First-principles data

We ran r2SCAN+rVV10 on the band of the skeletal bend at O bonded to C and Ru (mixed with the skeletal bend at Ru bonded to four O; one mode per cell) at the reacting site after the step O-Ru(C5H5)* + HCOOH → O-Ru(O2CH)* + CpH (earlier: RuCp2 binds at O-H and loses Cp as CpH) on α-cristobalite SiO2(101) with 4.9 single silanols per nm² (1.6 nm² cell) (remark: not checked against measurements; the product may have lower forms) and found that its infrared intensity (per cell, field normal to the surface) is 18 km/mol.
When the band of the Si-N stretch of NH2 bonded to Si (2 modes per cell) at the reacting site before the step N-H* + SiMe3(NMe2) → N-SiMe3* + HNMe2 on β-Si₃N₄(10-10) with 4.5 NH₂/nm² and 4.5 NH/nm² (1.3 nm² cell) is calculated with rev-vdW-DF2 (remark: not checked against measurements), the infrared intensity (per cell, field normal to the surface) is 58 km/mol.
When the band of the antisymmetric N-C stretch of CH3 bonded to N (mixed with the rock of CH3 bonded to N; the higher in wavenumber of 2 such; 4 modes per cell) at the reacting site after the step Hf(NMe2)4 → Hf(NMe2)3* + NMe2* on bare p(2x2) Ge(100) slab with buckled Ge–Ge dimers (1.3 nm² cell) is calculated with r2SCAN+rVV10 (remark: not checked against measurements; the product may have lower forms), the infrared intensity (per cell, field normal to the surface) is 18 km/mol.
When the band of the skeletal bend at N bonded to two C and Hf (mixed with the skeletal bend at Hf bonded to N and six O; the lower in wavenumber of 2 such; one mode per cell) at the reacting site after the step SiMe2(NMe2)2 → SiMe2(NMe2)* + NMe2* on (-111)-oriented monoclinic HfO₂ with a bare surface (1.3 nm² cell) is calculated with r2SCAN+rVV10 (remark: not checked against measurements; the product may have lower forms; less sure, as it couples to atoms that were held), the infrared intensity (per cell, field normal to the surface) is 6.7 km/mol.